First-principles data

Calculations on the (11-20) surface of BaMnPtO6 (space group P312) (10.2 Å film) with r²SCAN+rVV10 yield an electron affinity of 5.72 eV. With r²SCAN, we obtain for a slab model of the (001) surface of CuBiO3 (approximately 13 Å thick, indexed in the unit cell of the ordered structure) an electron affinity of 4.88 eV. With DFT-LDA, we obtain for a freestanding sheet of W4MoS7Se3 (space group No. 8) (thickness of 2 layers) (remark: doubtful) an electron affinity of 4.40 eV. Calculations on the (11-20) surface of Li2MgZnN2 (space group No. 160) (d_slab = 8.7 Å) with GGA-PBEsol yield an electron affinity of 2.82 eV.